Within r2SCAN+U, MgNiSiO4 (Imma) is found to have a shear modulus G of 108 GPa and a tensile modulus of 271 GPa. Within r2SCAN+rVV10, Na3Cd2TaO6 (C2/m) is found to have a shear modulus G of 53 GPa and a tensile modulus of 134 GPa. monoclinic LiSe₈Ta₄ (C2/m) was studied in r2SCAN+rVV10, where its shear modulus G equals 35 GPa and its tensile modulus equals 87 GPa. Within r2SCAN+U+rVV10, triclinic F₂₀Mo₃Zn (P1̄) is found to have a shear modulus G of 10 GPa and a tensile modulus of 25 GPa. tetragonal AuPd₅Sn₂ (P4/mmm) was studied in r²SCAN, where its shear modulus G equals 32 GPa and its tensile modulus equals 91 GPa. orthorhombic Al₂Si₄Ti₃ (Amm2) was studied in r²SCAN, where its shear modulus G equals 100 GPa and its tensile modulus equals 239 GPa. Within r2SCAN+U, Ti5W4O12(PO4)7 (P1) is found to have a shear modulus G of 55 GPa and a tensile modulus of 127 GPa. RbBiO3 (Fd-3m) was studied in r²SCAN, where its shear modulus G equals 53 GPa and its tensile modulus equals 134 GPa.